DFT-r2SCAN run on IrFe2 [Cmcm] finished: shear modulus of elasticity = 104 GPa, Young's modulus = 269 GPa
RPBE run on Pt3Sn2 [Cmcm], (110) surface finished: adsorption energy of atomic hydrogen at the GGA-RPBE level = -0.16 eV, adsorption energy of atomic sulfur at the GGA-RPBE level = -0.322 eV, DFT-RPBE ΔΔE_ads(H − S) = 0.16 eV
a learned potential, on slabs that it relaxed and DFT didn't run on crednerite (MnCuO2) finished: ⟨γ⟩_Wulff (MLIP-relaxed slabs, not DFT-relaxed) = 0.83 J/m^2, fractional contribution of the dominant facet family to the Wulff surface area, using MLFF-relaxed rather than DFT-relaxed slabs = 46 %, Wulff shape flatness (MLIP-relaxed slabs, no DFT relaxation) = 1.71, Wulff shape elongation (MLIP-relaxed slabs, no DFT relaxation) = 1.516, Wulff shape sphericity (MLIP-relaxed slabs, no DFT relaxation) = 0.79
DFT-r2SCAN run on BiRbO2 [C2/c] finished: enthalpy of formation = -1.46 eV per atom
DFT-r2SCAN run on Rh2ScSi(131) surface [Cmcm] finished: workfunction = 4.17 eV
r2SCAN+rVV10 run on orthorhombic antiperovskite Sr3SiO finished: particle elongation (Gibbs–Wulff construction) = 1.014, Wulff shape flatness = 1.04, surface area fraction of the dominant form on the equilibrium crystal shape = 59 %, mean surface energy of the equilibrium morphology = 0.80 J/m^2, 5 nm particle formation energy = -1.362 eV per atom, ECS sphericity = 0.91
r2SCAN+rVV10 run on In2CdGeAs4 [I-42m] finished: specific surface energy of the easiest face in its most favourable termination = 0.70 J/m^2
DFT-r2SCAN run on MnFe2Sn3 [Cmmm], interstitial Al finished: binding energy E_b of one inserted Al atom = -0.51 eV, voltage on addition of one Al atom = -0.17 V, effective volume of one added aluminum atom = 6.9 Å³, change in total magnetic moment of the cell on adding one Al atom = 1.61 μ_B
DFT-r2SCAN run on Tl5Mg7(100) surface [Cmmm] finished: workfunction = 3.74 eV
r2SCAN+rVV10 run on Al2Sr3P4 [C2/c] finished: average volume per atom = 24.6 Å³/atom
optB88-vdW run on IO3 [P-1] finished: average volume per atom = 14.0 Å³/atom
DFT-r2SCAN run on Zr5SiSb2 [I4/mcm], (100) surface finished: non-dissociative H2O adsorption energy with the r2SCAN functional = -1.06 eV
DFT-HSE06 run on beta-SbBr3 finished: theoretical direct band gap = 3.91 eV
r2SCAN+rVV10 run on InZr4Te8 [R-3m] finished: net magnetic moment μ = 0.00 μ_B/atom
r2SCAN+rVV10 run on ZnHg2Se3 [Cc], neutral v_Se center finished: change in net magnetic moment per vacancy = 0.00 μ_B
DFT-r2SCAN run on AlCu3 [P4/nmm] finished: enthalpy of formation = -0.04 eV per atom [measured: AlCu3 (phase not stated): formation enthalpy = -16.8 kcal/mol (298 K)]